compound  symmetry  system  method  remark  result
diamond-cubic Ge  Fd3̄m  Bi_Ge–As_Ge center, net spin 0 μB at charge +2 and 1 μB at charge +1  HSE06 hybrid DFT  one charge is never the lowest (negative U); the pair isn't bound at some charges; from an extrapolated curve; such barriers missed their lab check, and real ones can be far lower  Marcus barrier for conduction-band electron capture by the +2 charge state 0.16 eV; Marcus barrier for hole capture in charge state +1 0.24 eV
Ga₂SSe₂ quintuple layer of α-In₂Se₃ type (Se-Ga-Se-Ga-S from the top)  -  the polar form is the one with its fourfold metal below, in a form that is polar, but stacked as AbBaC, on the polar form's lattice  r2SCAN meta-GGA  not checked against measurements  ΔE relative to the polar phase 1.74 meV per 5-atom cell
W  Pm3̄n  Iᵢ migration, under 1 bar of I2, as if the solution stayed dilute and no compound formed  PBEsol + harmonic transition-state theory on rescaled r2SCAN geometries and vibrations  not checked against measurements; the small cell strains the interstitial, raising its energy; the small cell strains the saddle, raising its energy  base-10 logarithm of the permeability in atoms per meter per second at 100 °C -144.8; base-10 logarithm of the permeability in atoms per meter per second at 400 °C -72.7; base-10 logarithm of the permeability in atoms per meter per second at 800 °C -39.3
freestanding (010)-oriented HfO₂ thin film 6 cation layers thick, cut from the ferroelectric orthorhombic Pca2_1 phase  -  polar axis c, with 2 NH3 taken up on each face per 26 Å² cell  HSE06 on r2SCAN+rVV10 geometries  this method missed its lab check; sensitive to the arrangement of H; the k-mesh can miss a band edge  bulk-referenced ionization potential (average of the two surfaces) 5.19 eV
diamond cubic Si  Fd3̄m  Mn_Si, charge +1, 2 unpaired electrons, no free-carrier scattering, 1e20 defects/cm³  PBEsol (partly with r2SCAN force constants) + T-matrix and Boltzmann transport  the same calculation in r2SCAN missed its lab check on dopants that give free carriers; leaves out scattering by the defect's spin or reorientation; from a small supercell, whose images affect the defect strongly; sensitive to a small gap between the defect's levels  κ_lat(200 K) 96.0 W/m-K; κ_lat(400 K) 51.0 W/m-K; κ_lat(600 K) 35.6 W/m-K
near-interface V_O for SiO₂ on the polar c-plane faces of 4H-SiC  -  5.2 Å into the amorphous SiO2 from interface 1, the Si face, (0001), of 4H-SiC against SiO2, total charge 0, reaction: Si-Si + NH3 → Si-NH2 + H-Si  HISS  one path at one site in one model; an end point may not be fully relaxed; the path dips below its start; the reactants have a lower arrangement; not checked against measurements  forward barrier height 0.69 eV; energy difference between final and initial states, E_f − E_i -1.86 eV
amorphous In-Zn oxide (In:Zn = 5:1)  -  O atom (of a hydroxyl; neighbours Zn at 2.17 Å (which has 4 O), In at 2.20 Å (5 O), In at 2.34 Å (3 O); H at 1.009 Å; 1.01 Å from the defect) at interstitial H (charge -1; as a hydroxyl; nearest metals Zn at 2.2 Å, In at 2.4 Å, In at 2.5 Å, In at 2.7 Å and In at 3.1 Å)  LAK on r2SCAN geometries  such values missed their lab check; a learned potential made the glass; the structure isn't a minimum in HSE06; it may ionize in a larger cell; metals trap two of the electrons, and in HSE06 such forms are almost never as stable as charge +1; includes a lasting rearrangement of the glass  ¹⁷O C_Q -3.68 MHz; EFG asymmetry parameter η 0.72
amorphous In-Zn oxide (In:Zn = 1:3)  -  O atom (bonded to 4 Zn; 3.80 Å from the defect) at interstitial H (charge -1; as a hydroxyl; nearest metals In at 2.6 Å, Zn at 2.7 Å, In at 2.7 Å, Zn at 2.9 Å and Zn at 2.9 Å)  LAK on r2SCAN geometries  such values missed their lab check; a learned potential made the glass; it may ionize in a larger cell; metals trap two of the electrons, and in HSE06 such forms are almost never as stable as charge +1; includes a lasting rearrangement of the glass  ¹⁷O C_Q 2.05 MHz
reduced-density amorphous InGaZnO₄ (ρ = 5.53 g cm⁻³)  -  In atom (bonded to 6 O; 3.59 Å from the defect) at interstitial H (charge +1; as a hydroxyl; nearest metals Zn at 2.4 Å, Ga at 2.7 Å, Zn at 2.8 Å, Ga at 2.8 Å and Zn at 2.9 Å)  LAK on r2SCAN geometries  such values missed their lab check, which had only other elements; a learned potential made the glass  ¹¹⁵In quadrupole coupling C_Q (eQV_zz/h) 178 MHz
tetragonal Hf₀.₅Zr₀.₅O₂:Sc,V (P42/nmc, 9.38% Sc and 9.38% V relative to all cations)  -  stress-free, one quasi-random Hf13Zr13Sc3V3O64 cell  DFT (PBEsol)  the same calculation in r2SCAN+rVV10 missed its lab check; the tetragonal cell is distorted, and is tetragonal only on average  ε_r^S (static, mean) 41.7; smallest principal value of ε_r^S (static) 22.6; intermediate principal value of the clamped static dielectric tensor 46.4; largest principal static ε_r at constant strain 56.1
gaseous Ge(O)H  -  name: hydridooxogermanium  binary-encounter-Bethe (BEB) theory on G0W0 levels//ωB97X-D3(BJ)  not checked against measurements  total ionisation cross section σ_ion for 70 eV electrons 5.63 Å²; total ionisation cross section σ_ion for 100 eV electrons 5.44 Å²; total ionisation cross section σ_ion for 200 eV electrons 4.29 Å²; total ionisation cross section σ_ion for 500 eV electrons 2.51 Å²; total ionisation cross section σ_ion for 1000 eV electrons 1.52 Å²
gas-phase exchange SiH₂I₂ + Si(CH₃)₃(N(CH₃)₂) = SiHI₂N(CH₃)₂ + SiH(CH₃)₃  -  -  CCSD(T)//ωB97X-D3(BJ)  not checked against measurements  298 K reaction enthalpy -18.1 kJ/mol
thermal ALD of Pt on Pt(111) from Pt(acac)2, then H2O  -  doses: 10 Pa for 2 s then 100 Pa for 10 s, with 5 s purges, acac: acetylacetonate  a mean-field microkinetic model on rev-vdW-DF2 (worse than guessing on published processes)  this model missed its lab check; the model has no sink for the precursor's carbon, so any that stays limits growth; self-limited growth  net growth per cycle (GPC) of Pt at 400 °C 0.99 atoms/nm²
regular Si-Si bond with added 2 F near the interface of SiO2 on relaxed Si0.5Ge0.5(001)  -  0.7 Å into the Si0.5Ge0.5 from interface 2  r2SCAN meta-GGA  one site in one model; not checked against measurements  energy required to remove 2 F as free atoms, with the charge staying at 0 9.62 eV; binding energy relative to 2 free F atoms (positive if bound), Fermi level at the VBM of Si₀.₅Ge₀.₅ 9.62 eV; binding energy w.r.t. 2 gas-phase F atoms (positive when bound), mid-gap Fermi level of Si₀.₅Ge₀.₅ 9.62 eV; E_bind (positive = bound) referenced to 2 F atoms in vacuum, E_F = E_C of Si₀.₅Ge₀.₅ 9.62 eV
aqueous cleavage of the Si-O bond of Si(OH)3-OC2H5 (a cluster model of deposited SiO2) by HF with H3O⁺  -  3 further explicit waters, etchant at 1 mol/L, its parts already together, associative path  r2SCAN-D4/SMD//B3LYP-D4  this method missed its lab check  G_rel of the reactant complex (RC) at 25 °C, with the infinitely separated reactants set to zero 16.6 kJ/mol; G(TS1) − ΣG(isolated reactants) at 25 °C (Si–F bond formation and 3 H transfers) 55.1 kJ/mol; G_rel of the intermediate (adduct, 25 °C, separated reactants as reference) 11.1 kJ/mol; Gibbs free energy of TS2 (Si–O bond cleavage) relative to the separated reactants at 25 °C 16.5 kJ/mol; ΔG(separated reactants → product complex) at 25 °C -9.5 kJ/mol
fluorinated r-GeO₂(110) with 5.6 terminal F and 5.6 μ-F per nm²  -  etch step *GeF2 + *O + HF(g) + HF(g) → *GeF2-F + *O-H + HF(g) (HF splitting its H-F bond over GeF2 and O, with a second HF as the proton's relay), at a site with one Ge that starts bonded to O at 1.84, O at 1.84, O at 1.86, O at 1.86, F at 1.92 and F at 1.92 Å, 1.07 nm² cell  HSE06-D3(BJ)//r2SCAN+rVV10  not checked against measurements; sensitive to the slab's thickness  E_a (from the adsorbed state) 1.96 eV; E(TS) − E(separated reactants) 1.31 eV
cubic La2O3  Ia-3  N on O's site  HSE06 hybrid DFT  r2SCAN misplaces the host's 4f levels; the host's gap may be too narrow; not checked against measurements  E(0/2+) - E_VBM 1.88 eV; E_CBM - E(0/2+) 3.07 eV; E(-/0) - E_VBM 2.21 eV; E_CBM - E(-/0) 2.74 eV
bare Cu(100)  -  F atom (in FN; bonded to N) of reacted NF3 (split into FN (on Cu) and 2 × F (on Cu)), coverage 0.99 per nm²  RPBE ΔSCF on r2SCAN+rVV10 geometries  its lab check passed, but had no case like this; other products may be lower  F 1s core-level binding energy (CLBE, Fermi-level reference, aligned to one measured peak) 683.69 eV
wurtzite AlN  P63mc  interstitial Al, net spin 0 μB at charge +1 and 1 μB at charge 0  DD-r2SCAN  -  offset ΔQ of the potential energy curve minima for charge states +1 and 0 2.56 amu^½ Å; largest shift in atomic position between the relaxed +1 and 0 charge states 0.37 Å
Ti2AlC  P63/mmc  In migration by the vacancy mechanism, on Al's site, paired with a vacancy of Al  PBEsol on r2SCAN geometries  not checked against measurements  E_b(solute–vacancy), with E_b > 0 for attraction 0.11 eV
Sn on Zn's site with added H near the interface of amorphous Al2O3 on ZnO(11-20)  -  2.3 Å into the ZnO from interface 1  TASK  one site in one model; a metastable level in HSE06; the same calculation in HSE06 missed its lab check  (+2/+1) charge transition level above the VBM of ZnO 0.86 eV
vitreous La₂Si₂O₇  -  reaction Si-O + NH3 → Si-NH2 + H-O of one molecule with one Si-O bond, at one 1.63 Å bond picked for a low transition state, with the attacked Si bonded to 4 O, and the leaving O to 1 Si and 2 La at angles of 100° and 130° to the bond  PBE0-D3(BJ) on r2SCAN+rVV10 geometries  barely checked against measurements; a learned potential made the glass; other bonds change too; probably about 0.2 eV too low, to judge by coupled cluster on molecules; the search is unsure in glasses with a metal; the highest of 3 saddles; includes a lasting rearrangement of the glass  E(TS) − E(free molecule) − E(empty glass) 0.48 eV
HfO₂/SiO₂ dielectric stack on the (001) surface of Si₀.₅Ge₀.₅ constrained in plane to the Si lattice constant  -  Si atom (bonded to 1 P at 2.29 Å and 3 Si at 2.35 to 2.40 Å; bonded to the added P; 1.8 Å into the Si0.5Ge0.5 from the Si0.5Ge0.5/SiO2 interface at the channel's upper face) at a Si dangling bond (backed by one Ge, one O and one Si) with P in place of the Si (charge 0; 0.5 Å into the Si0.5Ge0.5 from the Si0.5Ge0.5/SiO2 interface at the channel's upper face) in a stack  PBEsol ΔSCF on HSE06 geometries  atoms' shifts narrowly missed their lab check; one small model of the interface; the alloy is an ordered stand-in; the frozen core made Si's shifts 12% too large in test molecules  Si 2p core-level shift relative to the same atom in the defect-free structure 0.22 eV; Si 2p initial-state shift referenced to the same atom without the defect 0.26 eV; final-state contribution to the Si 2p core-level shift relative to the same atom without the defect -0.04 eV
ordered Ga₀.₅Al₀.₅Sb  P4̄m2  O_Sb, an ordered alloy  r2SCAN+rVV10  -  Bader charge on O for defect charge state q = +1 -1.71 e; Bader charge on O for defect charge state q = -1 -1.73 e